DFT results

At the DFT-r2SCAN level, hexagonal Ru (P6<sub>3</sub>/mmc) ((0001)[1-100] shear loading, all other σ<sub>ij</sub> = 0) shows a shortest Ru-Ru distance (among the unstrained crystal's neighbours, at the highest stress) of 2.54 Å and a longest Ru-Ru distance (among the unstrained crystal's neighbours, at the highest stress) of 2.88 Å.